Simulation summary

Compound & Space group & Case & Functional & Remark & Result \\
\hline
gaseous Nb(NtBu)F2 & - & name: (tert-butylimido)difluoroniobium & ωB97X-D3(BJ) & - & niobium–nitrogen distance 1.734 Å; Nb–F distance (center to ligand) 1.898 Å; ∠F–Nb–F 131 degrees; F–Nb–N valence angle 114 degrees \\
gas-phase reaction Zn(allyl)Cl → ZnCl + allyl & - & - & r2SCAN-D4//PBE0-D3(BJ) & not checked against measurements & reaction enthalpy for bond cleavage at 298 K 217.4 kJ mol⁻¹ \\
5-ML MoS$_2$ with AbA/CaC/AcA/CaC/AbA interlayer registry & - & stacking sequence read from the bottom up, capital letters denote anions & HSE06 on r2SCAN+rVV10 geometries & not checked against measurements & calculated bandgap 1.54 eV \\
(112) twin boundary of NiSi in its MnP-type structure & - & - & PBEsol & not checked against measurements & σ$_{GB}$ (grain boundary energy) 0.908 J/m^2 \\
clean Rh(111) surface & - & surface Rh atom (bonded to 9 Rh, and to Cl of the adsorbate; 0.1 Å above the adsorbate-free surface's top heavy atom; one of 7 alike) beside the adsorbed product of the step MoCl5 → MoCl4* + Cl*, at a coverage of 1.01/nm² & PBEsol ΔSCF on r2SCAN+rVV10 geometries & its lab check passed, but had no case like this; the product may have lower forms & Rh 3d5/2 core-level binding energy relative to E$_F$ (calibrated against one experimental peak) 306.87 eV; E$_B$(Rh 3d5/2) − E$_B$(substrate Rh 3d5/2) -0.35 eV \\
O vacancy with added N near the amorphous HfO$_2$/amorphous InGaZn$_4$O$_7$ interface & - & d$_{int}$ = 6.7 Å (in a-InGaZn$_4$O$_7$, from interface #1) & HSE06 & one site in one model; a lower structure may be missing; not checked against measurements & binding energy with respect to atomic N (positive = exothermic binding) at E$_F$ = E$_C$ of amorphous InGaZn$_4$O$_7$ 3.87 eV \\
perovskite LaScO3 & - & stress-free, space group Pnma, pseudocubic axes a ≤ b ≤ c, single domain at 0 K and fixed strain & r2SCAN+rVV10 with PBEsol's Born charges and ε∞ & - & static relative permittivity ε$_r$ (lowest principal value) 28.8; middle eigenvalue of the static dielectric tensor 29.8; largest principal static dielectric constant 30.6 \\
Si–Ge bond oxidation by peracetic acid in water (SiH$_2$F–GeH$_3$ cluster model of SiGe) & - & 3 additional explicit water molecules, 1 M etchant, stepwise oxidation & ωB97M-V/SMD//B3LYP-D4 & this method missed its lab check; ωB97M-V's barriers for Ge and SiGe are far above those from measured etch rates & overall free-energy barrier ΔG‡ (25 °C, largest climb from the reactants or any earlier minimum) 73.2 kJ mol⁻¹; base-10 logarithm of the per-bond Eyring rate in s⁻¹ at 25 °C and an etchant concentration of 1 mol L⁻¹ 0.0; per-bond log_10(k$_{TST}$/L mol⁻¹ s⁻¹) at 25 °C in the dilute limit 0.0 \\
SiH$_3$F/IrSi(011), Si-terminated, axes b < a < c & - & - & r2SCAN+rVV10//rev-vdW-DF2 & the same calculation in rev-vdW-DF2 missed its lab check on binding energies; some starts fell apart, so it may be short-lived & Gibbs adsorption energy within the harmonic approximation at 200 °C and 10 Pa 0.69 eV; Gibbs adsorption energy within the harmonic approximation at 300 °C and 10 Pa 0.90 eV; Gibbs adsorption energy within the harmonic approximation at 400 °C and 10 Pa 1.10 eV \\
Si(100)-(2×1), with one H on each dimer atom & - & C atom (in C9H24HfN3; bonded to 3 H and N; one of 3 alike) of the adsorbed product of the step Si-H* + Hf(NEtMe)4 → Si-Hf(NEtMe)3* + HNEtMe, coverage 0.85 per nm² & PBEsol ΔSCF on r2SCAN+rVV10 geometries & not checked against measurements; the product may have lower forms & C 1s core-level shift relative to C bonded to 3 H and one N in gas-phase Hf(NEtMe)4 -0.42 eV \\
the gas-phase reaction B(NMe2)(OH)2 → B(OH)2 + NMe2 & - & - & a collision-limit estimate on r2SCAN-D4//PBE0-D3(BJ) & not checked against measurements & log10 of an upper bound on the high-pressure rate constant in s⁻¹ at 200 °C -30.2; log10 of an upper bound on the high-pressure rate constant in s⁻¹ at 300 °C -21.6; log10 of an upper bound on the high-pressure rate constant in s⁻¹ at 400 °C -15.5 \\
silanol-terminated SiO$_2$(101) in the α-cristobalite structure, α$_{OH}$ = 4.9 OH/nm² (single silanols only) & - & reaction O-H* + Ru(EtCp)(dmpd) → O-Ru(EtCp)* + Hdmpd (first ligand exchange; dmpd = 2,4-dimethylpentadienyl), lateral cell area of 1.63 nm² & ωB97M-V//r2SCAN+rVV10 & not checked against measurements & E$_{ads}$ of the unreacted molecule (negative = bound) -1.05 eV; E(separated products) − E(separated reactants) 1.39 eV; reaction energy from separated reactants to separated products, best site found 0.86 eV; product-complex energy relative to the separated reactants (products adsorbed, not yet desorbed) -0.54 eV; energy required to desorb the gaseous product 1.93 eV \\
acac(ads) + CH$_3$OH(ads) → Hacac(ads) + CH$_3$O(ads) on Mo(321) & - & Hacac: acetylacetone (enol), acac: acetylacetonate & rev-vdW-DF2 & not checked against measurements & reaction energy for separately adsorbed reactants and products -0.46 eV \\
AlH(CH$_3$)Cl···AlH$_2$(CH$_3$) product complex formed by gas-phase ligand exchange between Al(CH$_3$)$_2$Cl and AlH$_3$ & - & spin multiplicity 1 & r2SCAN-D4//ωB97X-D3(BJ) & not checked against measurements & H$_{rel}$ (298 K, separated reactants as zero) -142.6 kJ mol⁻¹ \\
6-cation-layer brookite TiO$_2$(100) slab in vacuum & - & planes indexed in a 9.2 × 5.4 × 5.1 Å lattice, strained by -2% along both in-plane axes, bare surfaces & r2SCAN on r2SCAN+rVV10 geometries & not checked against measurements & specific surface energy (mean of both faces, relative to the equally strained crystal) 1.31 J/m^2; absolute vacuum-level difference between the two surfaces 0.00 eV \\
O vacancy with 2 added H atoms near the amorphous HfO$_2$/amorphous In$_2$O$_3$ interface & - & d$_{int}$ = 2.4 Å (in a-In$_2$O$_3$, from interface #1) & TASK & one site in one model; shallow levels aren't counted; the passivant doesn't stay bonded at the defect; a nearby site is lower; a lower state of another sort isn't counted & stable defect charge at E$_F$ − E$_V$ = 0, with E$_V$ that of a-In$_2$O$_3$ 4 e; charge state of lowest formation energy at the conduction band minimum of amorphous In$_2$O$_3$ 2 e \\
the reaction Ir(CH2CHCH2)(CO)3* → Ir(CH2CHCH2)(CO)2* + CO* on Al/Ir-terminated IrAl(110) & - & - & rev-vdW-DF2 & this method puts whole depositions too far uphill & reaction energy for separately adsorbed reactants and products -0.88 eV \\
CH$_3$CH(CH$_2$)NCHCNC(CH$_2$)CH$_2$ on δ-Ni$_2$Si(100), Ni-terminated, in the b < a < c axis setting & - & - & rev-vdW-DF2 & this method missed its lab check & formation energy taking CH$_4$(g), NH$_3$(g) and H$_2$(g) as reference states 8.40 eV \\
α-Al$_2$O$_3$ & R$\bar{3}$c & Li$_{\mathrm{Al}}$, charge -2, atom: O with 3 Al at 1.79 to 1.87 Å and 1 Li at 1.92 Å, 1.9 Å from the defect & PBEsol ΔSCF on r2SCAN geometries & such values missed their lab check & O 1s XPS chemical shift relative to the defect-free host -1.62 eV \\
AlH$_2$Cl* dissociation to AlH$_2$* + Cl* on the RhAl(110) surface exposing both Al and Rh & - & - & RPBE//rev-vdW-DF2 & this method puts whole depositions too far uphill & reaction energy for separately adsorbed reactants and products 0.82 eV \\
an isolated pair of neutral Y and Ba atoms & - & lowest electronic state found & scalar-relativistic r2SCAN & - & energy separation of the two lowest-lying electronic configurations found at an internuclear distance of 0.5 Å 0.44 eV; energy separation of the two lowest-lying electronic configurations found at an internuclear distance of 0.6 Å 0.29 eV; energy separation of the two lowest-lying electronic configurations found at an internuclear distance of 0.7 Å 0.07 eV; energy separation of the two lowest-lying electronic configurations found at an internuclear distance of 0.8 Å 0.91 eV; energy separation of the two lowest-lying electronic configurations found at an internuclear distance of 0.9 Å 0.97 eV; energy separation of the two lowest-lying electronic configurations found at an internuclear distance of 1.2 Å 0.09 eV \\
freestanding ZrO$_2$ membrane with ($\bar{1}$11) faces and 5 cation layers, derived from the monoclinic P21/c polymorph & - & with 4 adsorbed H$_2$O per face in a 44 Å² surface unit cell & r2SCAN+rVV10 & not checked against measurements; some molecules are loosely bound and turn easily; sensitive to the arrangement of H; the k-mesh can miss a band edge & IP (average of both sides) 5.58 eV; E$_{ea}$ averaged over the two sides 1.34 eV; calculated bandgap (counting any surface states) 4.24 eV \\
hydroxylated monoclinic HfO2(-111), with 2.3 terminal OH and 2.3 bridging OH per nm² & - & P atom (in C4H10O3P; bonded to 3 O and C) of reacted BuPO3H2 (split into C4H10O3P (on Hf) and H (on O)), coverage 0.76 per nm² & r2SCAN+rVV10 & other products may be lower & shortest P–O bond length 1.52 Å; length of the longest phosphorus–oxygen bond 1.57 Å; bond distance R(P–C) 1.79 Å; height relative to the topmost heavy atom of the surface before adsorption 0.9 Å \\
process MoO$_2$H$_2$(g) + e⁻ → MoO$_2$H(g) + H⁺(g) + 2e⁻ & - & - & CCSD(T)//ωB97X-D3(BJ) & not checked against measurements; some of this molecule's thresholds have a large triples correction & 0 K thermochemical limit for the reaction 16.64 eV \\